DFT results

At the GGA-PBEsol level, B2 AlFe shows a density of states within about 0.2 eV of the Fermi level of 1.060 states/eV per atom, a mean Fermi velocity of 3.215 10⁵ m/s, a spin polarisation near the Fermi level of -73.55 %, a shear modulus (Hill average) of 111.2 GPa, a Young's modulus (Hill average) of 279.4 GPa and an elastic constant C11 of 281.5 GPa. Experimentally, it has a Young's modulus of 261 GPa (B2).

According to WC, layered NiLiO₂ (R3̄m) (+2.4% biaxial strain in the (0001) plane) has a density of states within about 0.2 eV of the Fermi level of 0.580 states/eV per atom, a mean Fermi velocity of 1.563 10⁵ m/s, a spin polarisation near the Fermi level of 99.95 % and a largest spin moment on one atom of 0.769 μB.